| Compound | Symmetry | Case | experiment | Theory | Remark | Result |
|---|---|---|---|---|---|---|
| alpha-germanium monosulfide | - | isolated sheet, 3 monolayers | - | DFT-LDA | doubtful | cleavage energy 0.54 J/m² |
| wurtzite aluminum arsenide | P6_3mc | - | AlAs (zincblende, F-43m): band gap = 2.15 eV (300 K, indirect) | PBEsol0 | - | calculated band gap 3.06 eV |
| α-NaFeO2-type SrHfN2(11-20) slab | R-3m | 8.2 Å thin film | - | HSE06@PBE | - | electron affinity 1.77 eV |
| Nb3CN2 | Amm2 | vanadium atom occupying a Nb lattice site (next to 6 N), 6.67% V-doped | - | r2SCAN meta-GGA | doubtful: the average over energy may be far from the value at the Fermi level itself, and can even change the other way | density of states within about 0.4 eV of the Fermi level 0.409 states/eV per atom |
| CoAgAl2 | P4/mmm | (110) surface, 8.1 Å film | - | DFT (PBEsol) | - | mean distance to the nearest neighbour 2.490 Å; distance between the film's outermost nuclei 6.205 Å; shortest distance between two atoms 2.330 Å |
| CdBe3SSe3 | R3m | neutral Se antisite on the S site (Se_S), 32-atom cell, μi = μi(pure element) | - | DFT (PBEsol) | - | formation energy 0.39 eV |
| NiPtCd2Al8 | P2/m | - | - | PET-OMat-S (machine-learned potential) | - | volume 18.6 Å³ per atom |
| ReSTe(1 1 0) slab | F-43m | 8.8 Å thin film | - | WC | - | work function 4.80 eV |